Computed values

| Formula | Symmetry | Case | Theory | Result |
|---|---|---|---|---|
| TaLaBa2O6 | C2/m, monoclinic | -2% biaxial strain in the (001) plane | PW91 | E(ε) − E(0) 7.456 meV atom⁻¹; ⟨σ∥⟩ (tension positive) -3.675 GPa |
| SnSrO3 | P6_3mc, hexagonal | - | r2SCAN+rVV10 | conduction-band effective mass 0.36 m₀ |